At the B3LYP-D4/C-PCM level, the first transition state in the aqueous cleavage of the Si-O bond of Si(OH)2-O in the ring Si(OH)2O(Si(OH)2O) (a cluster model of strained SiO2) by F⁻ (3 further explicit waters, etchant at 1 mol/L, associative path; at this point: Si-F forms) shows a Si-O distance (bond to the leaving group) of 1.685 Å, a magnitude of the imaginary frequency of 123 cm-1, a Si-F distance (forming bond) of 2.570 Å and an angle between the forming bond and the bond to the leaving group of 81 degrees.